* SiHClI₂⁻(g) → SiHI₂⁻(g) + Cl(g): ωB97M-V//ωB97X-D3(BJ) (remark: not checked against measurements) ΔE of dissociation at 0 K 2.94 eV
* the gas-phase silylation Nb(CH3O)5 + SiH4 → Nb(CH3O)4(SiH3) + CH3OH: r2SCAN-D4//ωB97X-D3(BJ) (remark: not checked against measurements; the saddle lies below the separated products) singlet TS enthalpy relative to isolated reactants (T = 298 K) 113.5 kJ/mol
* one Bi atom on free-standing monolayer 1T-PtSe2 with one Se vacancy in the upper face, at the transition state for passing through: r2SCAN+rVV10 total spin magnetic moment 1 μ_B
* Si(001)/SiO₂/HfO₂ structure with lanthanum incorporated in the gate dielectric, O atom (bonded to 2 Si at 1.63 to 1.67 Å with an angle of 135°; 3.5 Å from the defect's centre; 0.9 Å into the amorphous SiO2 from the Si/SiO2 interface at the channel's lower face) at a Si dangling bond (backed by three Si) (charge 0; spin moment 1 μB; 0.7 Å into the Si from the Si/SiO2 interface at the channel's lower face) in a stack: r2SCAN ΔSCF on HSE06 geometries (remark: atoms' shifts narrowly missed their lab check; one small model of the interface; the mean of any spin-split line) O 1s core-level shift relative to the mean binding energy inside the defect-free amorphous SiO₂ on the channel's upper face -0.89 eV
* SiCl₃I* → SiCl₂I* + Cl* on Ni/Si-terminated NiSi(111): RPBE//rev-vdW-DF2 ETS relative to the gas-phase reactant 1.17 eV
* a-In-Ga-O (cation ratio In:Ga = 3:1), O atom (bonded to 4 In; 2.63 Å from the defect) at an O vacancy (charge +2; the missing O was bonded to 2 In and 2 Ga; nearest metals In at 2.2 Å, Ga at 2.4 Å, In at 2.5 Å, Ga at 2.6 Å and Ga at 3.4 Å): r2SCAN (remark: such values missed their lab check; a learned potential made the glass; includes a lasting rearrangement of the glass) nuclear quadrupole coupling constant C_Q of ¹⁷O -1.47 MHz, EFG asymmetry parameter η 0.69
* amorphous In-Ga-Zn oxide (In:Ga:Zn = 10:1:1), O atom (bonded to 3 In; 3.42 Å from the defect) at interstitial H (charge +1; as a hydroxyl; nearest metals Ga at 2.4 Å, In at 2.6 Å, In at 2.9 Å, In at 3.1 Å and In at 3.3 Å): r2SCAN (remark: such values missed their lab check; a learned potential made the glass; includes a lasting rearrangement of the glass) nuclear quadrupole coupling constant C_Q of ¹⁷O 2.36 MHz, EFG asymmetry parameter η 0.73
* bare Mo(110) as against amorphous TiO₂ with 4.1 × 10¹⁴ OH/cm², initial uptake of MoCl5 after the inhibitor butylphosphonic acid (100 Pa; a layer with a one-molecule gap in each cell wherever it stays), precursor partial pressure 10 Pa: transition-state theory on r2SCAN+rVV10 (no better than guessing on published processes) (remark: this method missed its lab check on sticking probabilities; first steps on ideal surfaces, not a film's selectivity; one patch of a glass that a learned potential made; this approach missed its lab check on selectivity) log10 of the uptake selectivity for Mo(110) over TiO₂ (ratio of rates) at 250 °C 0.6
* clean (111) surface of copper, reaction OctSH → SH* + C8H17* (OctSH = 1-octanethiol), 1.48 nm² surface unit cell: optB88-vdW//r2SCAN+rVV10 (remark: not checked against measurements) energy change of reaction from isolated reactants to adsorbed products -1.20 eV
* gas-phase dissociative ionization e⁻ + Al(allyl)2 → Al(allyl)⁺ (rearranged) + allyl + 2 e⁻: PBE0-D3(BJ)//ωB97X-D3(BJ) (remark: not checked against measurements) minimum energy thermochemically required for the reaction at 0 K 8.77 eV
* wurtzite BeO (P63mc), Zn on Be's site, charge -2, no free-carrier scattering, 1e20 defects/cm³: PBEsol (partly with r2SCAN force constants) + T-matrix and Boltzmann transport (remark: the same calculation in r2SCAN missed its lab check on dopants that give free carriers; the defect's scattering is probably a little low) κ_lat perpendicular to c at 300 K 106 W/m·K, lattice thermal conductivity along the c axis at 300 K 112 W/m·K
* Ge dangling-bond defect of the Ge_2O≡Ge type near the interface of Al₂O₃ on Ge(001), 0.9 Å into the Ge from interface 1, the upper (001) face of Ge against Al2O3, total charge 0, reaction: Ge• + H2 → Ge-H + H: HSE06 + transition-state theory with a kT/h prefactor (remark: one path at one site in one model; the released atom ends up bonded, not free; not checked against measurements) log10(k_forward [s⁻¹]), ZPE included, at 125 °C 5.2, log10(k_forward [s⁻¹]), ZPE included, at 400 °C 8.6
* OH-terminated amorphous SiO₂ (4.1 OH nm⁻²), reaction Mo(CO)6 → Mo(CO)5* + CO at a full inhibitor layer of trimethoxy(propyl)silane (bound by Si(nPr)(OMe)3 + H* → SiC5H13O2* + CH4O; 2.8 per nm²), 1.45 nm² surface unit cell: optB88-vdW//r2SCAN+rVV10 (remark: not checked against measurements; from a constrained structure, not a true saddle; one patch of a glass that a learned potential made; the slab has a lower form) ETS relative to the separated reactants 3.17 eV, activation barrier from the adsorbed state 3.82 eV, shift of the transition-state energy by the inhibitor, inhibited less uninhibited surface, each at its best site 3.03 eV
* Ge(100)-(2×1), with one H on each dimer atom, etch step (*Ge)2(*GeH)GeH + CF2(g) → (*Ge)2GeH-CF2-*GeH (CF2 inserting into the Ge-Ge dimer bond), 1.28 nm² cell: HSE06-D3(BJ)//r2SCAN+rVV10 (remark: r2SCAN+rVV10 missed its lab check on barriers) activation energy from the adsorbed state 0.76 eV, TS energy relative to isolated reactants 0.60 eV, backward activation energy Ea,b 2.66 eV, overall activation energy (maximum energy increase from any state to any subsequent state) 0.76 eV
* YPtSn (Pnma), r2SCAN structure, axes b < a < c: HSE06 + Boltzmann transport with a constant mean free path (remark: the same calculation in r2SCAN missed its lab check; so anisotropic that a polycrystal's value can lie far from the mean) 1/(e·abs(mean RH)) at 295 K 2.63 ×10²² cm⁻³, μ_Hall/ℓ (T = 295 K, MFP ℓ in nm) 1.26 cm2/V·s
* dissociative electron capture by gaseous Ta(O)H to give TaH⁻ and atomic oxygen: ωB97M-V//ωB97X-D3(BJ) (remark: not checked against measurements; a ground state's spin is unsure) minimum energy thermochemically required for the reaction at 0 K 7.10 eV
* non-crystalline Si₃N₄ functionalized with NH₂ at 4.3 groups/nm² and NH at 4.3 groups/nm², intact adsorbed Hf(OMe)4, θ = 0.86 nm⁻²: r2SCAN on r2SCAN+rVV10 geometries (remark: one small patch, and a learned potential made the glass; the surface is metastable, as it has a lower form) adsorbate-induced vacuum level shift relative to the adsorbate-free surface 0.06 eV
* the aqueous conversion of [Ti(C6H4O2)(OH)3(H2O)]⁻ (distorted octahedral, singlet, ligand bound by 2 phenolic O) to [Ti(C6H4O2)(OH)3]⁻ (trigonal bipyramidal, singlet, ligand bound by 2 phenolic O), balanced by liquid water; ligand, in any protonation state: catecholate: ωB97M-V/SMD//B3LYP-D4 with no outer waters (remark: not checked against measurements) Gibbs energy change under standard-state conditions at 25 °C -5.2 kJ/mol
* rhombohedral-stacked bilayer BN (Ab Bc from bottom to top), ε_biaxial = +2%, registry given bottom first, anions in caps: rev-vdW-DF2 (remark: not checked against measurements) dipole potential step (upper vacuum relative to lower vacuum) 147.5 mV, interlayer shear mode frequency in the rigid-layer approximation 35.8 cm⁻¹, out-of-plane rigid-layer mode frequency 85.5 cm⁻¹, interlayer electrostatic potential difference (top minus bottom, averaged over each layer's atoms) 143.0 mV
* Si-terminated TaSi₂(101̄2) with subsurface interstitial N, most stable subsurface site within 2.15 Å of the surface, 1.0 N per nm²: BEEF-vdW on rescaled rev-vdW-DF2 geometries (remark: the same calculation in rev-vdW-DF2 missed its lab check on pure metals) energy change on absorbing one nitrogen atom from NH₃ gas, leaving 3/2 H₂ in the gas phase (negative if energy is released) 1.39 eV, ΔE vs. N(ads) 1.79 eV
* Al(Me-amd)(CH3)2 adsorbed on Rh(111), Me-amd: N,N'-dimethylacetamidinate: rev-vdW-DF2 (remark: this method missed its lab check on binding energies; some starts fell apart, so it may be short-lived) G_ads (harmonic), 10 Pa, 200 °C -0.79 eV, G_ads (harmonic), 10 Pa, 300 °C -0.44 eV, G_ads (harmonic), 10 Pa, 400 °C -0.09 eV
* HfSiO4 (I41/amd), vacancy of Hf, net spin 0 μB at charge -2 and 1 μB at charge -3: r2SCAN (remark: a lower electronic state was found; one charge is never the lowest (negative U); less sure for a partly filled level; the carrier changes its orbital on the way; one vibration describes it poorly; such barriers missed their lab check, and real ones can be far lower) classical electron capture barrier at charge -2 from the configuration coordinate diagram 0.01 eV
* a-InGaZnO (In:Ga:Zn = 1:3:2), O atom (bonded to 1 In and 2 Ga; 2.75 Å from the defect) at an O vacancy holding two H (charge 0; as two H on metals; the missing O was bonded to 2 Ga and 1 Zn; nearest metals Ga at 1.7 Å, Zn at 2.0 Å, Ga at 2.0 Å, Ga at 3.1 Å and In at 3.4 Å): HSE06 on r2SCAN geometries (remark: such values missed their lab check; a learned potential made the glass) nuclear quadrupole coupling constant C_Q of ¹⁷O 5.23 MHz
* gas-phase reaction SiH3(NsBu2) + HF → SiH3F + HNsBu2: r2SCAN-D4//PBE0-D3(BJ) (remark: not checked against measurements; the barrier from the reactants' complex may be much higher) ΔH^‡ at 298 K for one step, referenced to isolated reactants -6.0 kJ/mol